Q: What does r2SCAN+U give for MgFeTeO6 (No. 149)?
A: The Fe 3d orbital occupancy per atom is 5.6, the occupied Fe 3d band centre relative to the VBM is -5.75 eV, the Te 5s orbital occupancy per atom is 0.7, the occupied Te 5s band centre relative to the VBM is -9.63 eV, the Te 5p orbital occupancy per atom is 1.2 and the occupied Te 5p band centre relative to the VBM is -5.61 eV.

Q: What does DFT (r2SCAN) give for Y2PdGa10 (I4/mmm)?
A: The Ga 4p orbital occupancy per atom is 2.1 and the centre of gravity of the occupied Ga 4p states with respect to the Fermi energy is -4.07 eV.

Task: estimate the DFT (r2SCAN) result for La2NbO5 (lanthanum niobium oxide) (No. 87).
Answer: O 2p orbital occupancy per atom 4.8 and occupied O 2p band centre relative to the VBM -2.37 eV

Q: What does DFT (r2SCAN) give for Fr2TlYbF6 (francium thallium ytterbium fluoride) (No. 225)?
A: The Tl 6s orbital occupancy per atom is 1.8, the occupied Tl 6s band centre relative to the VBM is -2.48 eV, the Tl 6p orbital occupancy per atom is 0.5, the occupied Tl 6p band centre relative to the VBM is -4.22 eV, the Yb 5d orbital occupancy per atom is 1.1 and the occupied Yb 5d band centre relative to the VBM is -3.90 eV.

Task: estimate the DFT (r2SCAN) result for VCrSi4 (vanadium chromium silicide) (No. 12).
Answer: V 3d orbital occupancy per atom 4.3, centre of gravity of the occupied V 3d states with respect to the Fermi energy -1.83 eV, Cr 3d orbital occupancy per atom 5.6, centre of gravity of the occupied Cr 3d states with respect to the Fermi energy -2.00 eV, Si 3p orbital occupancy per atom 2.7 and centre of gravity of the occupied Si 3p states with respect to the Fermi energy -4.68 eV

Task: estimate the DFT (r2SCAN) result for intermetallic YPt2In (No. 11).
Answer: Y 4d orbital occupancy per atom 1.9, centre of gravity of the occupied Y 4d states with respect to the Fermi energy -2.76 eV, Pt 5d orbital occupancy per atom 9.0, centre of gravity of the occupied Pt 5d states with respect to the Fermi energy -3.19 eV, In 5s orbital occupancy per atom 1.2 and centre of gravity of the occupied In 5s states with respect to the Fermi energy -6.00 eV

Task: estimate the DFT (r2SCAN) result for Rb3CaPb2F9 (rubidium calcium lead fluoride) (No. 164).
Answer: Rb 4p orbital occupancy per atom 6.0, occupied Rb 4p band centre relative to the VBM -10.21 eV, Pb 6s orbital occupancy per atom 1.9, occupied Pb 6s band centre relative to the VBM -5.00 eV, Pb 6p orbital occupancy per atom 0.7 and occupied Pb 6p band centre relative to the VBM -4.21 eV

Q: What does DFT (r2SCAN) give for Gd5In3O (gadolinium indium oxide) (No. 140)?
A: The Gd 5d orbital occupancy per atom is 1.9, the centre of gravity of the occupied Gd 5d states with respect to the Fermi energy is -1.80 eV, the Gd 4f orbital occupancy per atom is 7.0, the centre of gravity of the occupied Gd 4f states with respect to the Fermi energy is -5.56 eV, the In 5s orbital occupancy per atom is 1.2 and the centre of gravity of the occupied In 5s states with respect to the Fermi energy is -5.34 eV.

Task: estimate the DFT (r2SCAN) result for intermetallic PtCu6Au (No. 123).
Answer: Pt 5d orbital occupancy per atom 9.3, centre of gravity of the occupied Pt 5d states with respect to the Fermi energy -3.27 eV, Cu 3d orbital occupancy per atom 9.8, centre of gravity of the occupied Cu 3d states with respect to the Fermi energy -2.60 eV, Au 5d orbital occupancy per atom 9.7 and centre of gravity of the occupied Au 5d states with respect to the Fermi energy -5.17 eV

Q: What does DFT (r2SCAN) give for B2 RuAl (No. 221)?
A: The Ru 4d orbital occupancy per atom is 7.6, the centre of gravity of the occupied Ru 4d states with respect to the Fermi energy is -2.11 eV, the Al 3p orbital occupancy per atom is 2.0 and the centre of gravity of the occupied Al 3p states with respect to the Fermi energy is -3.67 eV.

Q: What does r2SCAN+U give for Na2Cr(CO3)(PO4) (P21/m)?
A: The Cr 3d orbital occupancy per atom is 4.1, the occupied Cr 3d band centre relative to the VBM is -1.88 eV, the C 2p orbital occupancy per atom is 1.4, the occupied C 2p band centre relative to the VBM is -6.10 eV, the P 3p orbital occupancy per atom is 1.1 and the occupied P 3p band centre relative to the VBM is -5.58 eV.

Q: What does DFT (r2SCAN) give for YHf2Cu4Si4 (yttrium hafnium copper silicide) (No. 71)?
A: The Si 3p orbital occupancy per atom is 3.2 and the centre of gravity of the occupied Si 3p states with respect to the Fermi energy is -4.01 eV.